DFT results

The reaction Si-O + H2 → Si-H + H-O of one molecule with one Si-O bond in a-SiOₓ (x = 1.75, Si40O70 model) (at one 1.65 Å bond picked for a low transition state, with the attacked Si bonded to 3 O and 1 Si, and the leaving O to 2 Si at an angle of 135° to the bond, before the molecule comes) was studied in r²SCAN+rVV10 (remark: the glass is a bond-switching model), where its atoms-in-molecules (AIM) charge on the Si undergoing attack equals 2.45 e and its net atomic charge of the leaving O from Bader analysis equals -1.64 e.
Within r²SCAN-D4//ωB97X-D3(BJ), the gas-phase dissociative electron attachment e⁻ + YH(NEtMe)2 → YH(NEtMe) + NEtMe⁻ (remark: not checked against measurements) is found to have a thermochemical threshold at 0 K of 2.93 eV.
Within HSE06 on r²SCAN geometries, an O atom (bonded to 2 Ga and 1 Zn; 3.12 Å from the defect) at interstitial H (charge -1; as H on metal; nearest metals Zn at 1.7 Å, Ga at 1.7 Å, Zn at 2.6 Å, Ga at 3.2 Å and In at 3.3 Å) in amorphous In-Ga-Zn-O (In:Ga:Zn = 1:1:2) (remark: such values missed their lab check; a learned potential made the glass; usually not the lowest form at this charge; includes a lasting rearrangement of the glass; the sign means little, as η is near 1) is found to have a ¹⁷O quadrupolar coupling constant C_Q of 3.14 MHz.
A Cl atom (bonded to Cl, and to Si of the surface) of intact adsorbed Cl2 on bare β-Si3N4(0001) (coverage 0.67 per nm²) was studied in r²SCAN ΔSCF on r²SCAN+rVV10 geometries (remark: not checked against measurements; the surface is metastable, as it has a lower form; at best metastable, as a reacted form is lower; less sure, as electrons probably drifted into a level that the hole pulls down), where its ΔBE(Cl 2p3/2) vs. Cl bonded to Cl in Cl2(g) equals -1.27 eV and its ΔBE_final-state(Cl 2p3/2) relative to Cl bonded to Cl in Cl2(g) equals -2.70 eV.
the scission of the Si-N bond of SiF3-NHSiH3 (a Si3N4 model cluster) by OH⁻ in aqueous solution (extra explicit waters: 4, etchant: 1 M, mechanism: associative) was studied in ωB97M-V/SMD//B3LYP-D4 (remark: this method missed its lab check; in ωB97M-V/SMD it lies below a neighboring minimum, so is no barrier from that side), where its G_rel of the 3rd TS (H transfer, T = 25 °C, zero at separated reactants) equals -25.3 kJ mol⁻¹ and its TS4 Gibbs energy ΔG referenced to the separate reactants at 25 °C (Si–N bond rupture) equals -42.9 kJ mol⁻¹.
the reaction Ru(cymene)(chd)* + O* → Ru(cyclo[C(CH(CH3)2)CHCHC(CH2)CHCH])(chd)* + OH* on Ru(0001) precovered with 5.0 O per nm² (1.59 nm² cell, chd: 1,3-cyclohexadiene, cymene: p-cymene) was studied in harmonic transition-state theory on optB88-vdW//rev-vdW-DF2 (remark: the same calculation in rev-vdW-DF2 missed its lab check on clean surfaces' barriers; may be too fast, as any rise to the separated fragments isn't counted), where its log10 of the forward rate constant in site⁻¹ s⁻¹ at 200 °C and unit coverages equals -2.4, its log10 of the forward rate constant in site⁻¹ s⁻¹ at 300 °C and unit coverages equals 0.2 and its log10 of the forward rate constant in site⁻¹ s⁻¹ at 400 °C and unit coverages equals 2.0.
polar o-ZrO2 with 6.25% of the cations replaced by Ba and 3.12% of the O sites left vacant as compensation (film constrained in plane to the (001) net of the polar phase, biaxially strained by -2%, own lowest-energy orientation, alloy modeled by one Zr30Ba2O62 SQS) was studied in r²SCAN+rVV10 (remark: not checked against measurements), where its min(a_pc, b_pc, c_pc) equals 4.955 Å, its intermediate pseudo-cubic cell parameter equals 5.209 Å and its max(a_pc, b_pc, c_pc) equals 5.336 Å.
wurtzite GaN with Ca on 4.17% of the cation sites and Sn on 4.17% of the cation sites (stress-free, one quasi-random Ga44Ca2Sn2N48 cell, single domain) was studied in LDA (remark: the same calculation in r2SCAN+rVV10 missed its lab check), where its d33 equals 3.5 pm/V, its d31 equals -1.8 pm/V, its d15 equals -3.9 pm/V and its film piezoelectric modulus d33,f under substrate clamping, along c equals 2.48 pm/V.